Simulation summary

Calculations on the (101) surface of SrCo2As2 (space group I4/mmm) (3.8 Å film) with AM05 yield an electronic DOS in a window of about ±0.2 eV centered on the Fermi energy of 0.943 states/eV per atom, a spin polarisation near the Fermi level of -59.67 % and a largest local magnetic moment (spin contribution) of 0.837 Bohr magnetons.
Calculations on a (100) film of Ti2BC (about 9 Å thick (on the ordered crystal's own axes)) with r²SCAN yield an electronic DOS in a window of about ±0.2 eV centered on the Fermi energy of 0.332 states/eV per atom.
With PBE, we obtain for a (11-20) slab of ZrTi2NbN4 (space group R3m, #160) (7.7 Å film) an electronic DOS in a window of about ±0.2 eV centered on the Fermi energy of 0.493 states/eV per atom.
Calculations on a (11-20)-cut slab of AgAl (about 9 Å thick, with Sn for the outermost Al) with PBE (remark: doubtful) yield an electronic DOS in a window of about ±0.2 eV centered on the Fermi energy of 0.409 states/eV per atom.